Q: What does DFT-LDA give for Al3 Fe2 Pd1 (P-3m1) (remark: doubtful: it includes the strain energy of another functional's geometry)?
A: The FeAl–PdAl mixing energy (Pm-3m endmembers as reference) is -5.599 meV per atom.